Computed values

Task: estimate the r²SCAN+rVV10 result for a Ho(10-10) [P63/mmc]/TiAl(110) [P4/mmm] junction.
Answer: work of separation per unit area 2.34 J/m², shortest distance across the interface 2.81 angstrom and contact potential difference V_CPD -0.684 eV

Task: estimate the r²SCAN+rVV10 result for a MnAs(10-10) [P63/mmc]/TiN(100) [Fm-3m] junction.
Answer: work of separation per unit area 1.02 J/m², shortest distance across the interface 2.67 angstrom and contact potential difference V_CPD 2.08 eV

Task: estimate the r²SCAN+rVV10 result for a CaBr2(010) [Pnnm]/MoSe2(0001) [P63/mmc] junction.
Answer: work of separation per unit area 0.153 J/m², shortest distance across the interface 3.50 angstrom and dipole potential step across the interface 0.112 eV

Q: What does r²SCAN+rVV10 give for an Al(100) [Fm-3m]/TaB2(10-11) [P6/mmm] junction?
A: The work of separation per unit area is 2.40 J/m², the shortest distance across the interface is 2.16 angstrom and the contact potential difference V_CPD is -0.00972 eV.